When bismuth oxyfluoride (space group R-3m) (in the HoOF lattice) is calculated with DFT-PBEsol, the elastic constant C33 is 301.4 GPa, the elastic constant C44 is 37.86 GPa, the Poisson's ratio (Hill average) is 0.421, the longitudinal speed of sound in a polycrystal is 5.255 km/s, the transverse speed of sound in a polycrystal is 1.943 km/s and the elastic Debye temperature is 280.0 K.

We ran DFT-PBEsol on WFe4 (space group I4/m) (remark: doubtful) and found that its elastic constant C33 is 417.3 GPa, its elastic constant C44 is 192.3 GPa, its Poisson's ratio (Hill average) is 0.312, its longitudinal speed of sound in a polycrystal is 6.353 km/s, its transverse speed of sound in a polycrystal is 3.322 km/s and its elastic Debye temperature is 496.2 K.

When Y5As (space group R-3m) is calculated with DFT-r2SCAN, the elastic constant C33 is 71.44 GPa, the elastic constant C44 is 14.71 GPa, the Poisson's ratio (Hill average) is 0.306, the longitudinal speed of sound in a polycrystal is 3.852 km/s, the transverse speed of sound in a polycrystal is 2.038 km/s and the elastic Debye temperature is 213.6 K.

When Y5BSe4 (space group I4/m) is calculated with DFT-PBEsol, the elastic constant C33 is 219.9 GPa, the elastic constant C44 is 38.18 GPa, the Poisson's ratio (Hill average) is 0.238, the longitudinal speed of sound in a polycrystal is 5.169 km/s, the transverse speed of sound in a polycrystal is 3.033 km/s and the elastic Debye temperature is 355.4 K.

When zinc cyanamide (space group P6_3/mmc) is calculated with DFT-r2SCAN, the elastic constant C33 is 424.9 GPa, the elastic constant C44 is 7.50 GPa and the Poisson's ratio (Hill average) is 0.388.

We ran DFT-PBEsol on Ni2PdCuSn4 (space group P-3m1) and found that its elastic constant C33 is 177.6 GPa, its elastic constant C44 is 74.83 GPa, its Poisson's ratio (Hill average) is 0.326, its longitudinal speed of sound in a polycrystal is 4.508 km/s, its transverse speed of sound in a polycrystal is 2.291 km/s and its elastic Debye temperature is 292.7 K.

When Ba2RuZnN (space group P4/mmm) is calculated with DFT-PBEsol, the elastic constant C33 is 288.4 GPa, the elastic constant C44 is 21.13 GPa, the Poisson's ratio (Hill average) is 0.292, the longitudinal speed of sound in a polycrystal is 4.057 km/s, the transverse speed of sound in a polycrystal is 2.197 km/s and the elastic Debye temperature is 252.7 K.

When Ca2PbBr6 (space group P-31m) is calculated with HSE06+D3, the elastic constant C33 is 11.43 GPa, the elastic constant C44 is 3.05 GPa and the Poisson's ratio (Hill average) is 0.273.

When CaAg6Sn2 (space group P4/mmm) is calculated with DFT-PBEsol, the elastic constant C33 is 123.1 GPa, the elastic constant C44 is 26.85 GPa, the Poisson's ratio (Hill average) is 0.379, the longitudinal speed of sound in a polycrystal is 3.542 km/s, the transverse speed of sound in a polycrystal is 1.565 km/s and the elastic Debye temperature is 191.5 K.

When CaZrN2 (space group R-3m) is calculated with vdW-DF3-opt2, the elastic constant C33 is 338.5 GPa, the elastic constant C44 is 117.7 GPa, the Poisson's ratio (Hill average) is 0.196, the longitudinal speed of sound in a polycrystal is 8.307 km/s, the transverse speed of sound in a polycrystal is 5.106 km/s and the elastic Debye temperature is 710.6 K.

When Cs2YScS4 (space group P-3m1) is calculated with DFT-r2SCAN, the elastic constant C33 is 98.00 GPa, the elastic constant C44 is 26.18 GPa, the Poisson's ratio (Hill average) is 0.251, the longitudinal speed of sound in a polycrystal is 4.634 km/s, the transverse speed of sound in a polycrystal is 2.673 km/s and the elastic Debye temperature is 292.5 K.

When Hf5Ru3 (space group P4/mmm) (in the Ti5Ru3 lattice) is calculated with DFT-HSE06, the elastic constant C33 is 500.6 GPa, the elastic constant C44 is 166.8 GPa, the Poisson's ratio (Hill average) is 0.303, the longitudinal speed of sound in a polycrystal is 5.775 km/s, the transverse speed of sound in a polycrystal is 3.071 km/s and the elastic Debye temperature is 416.1 K.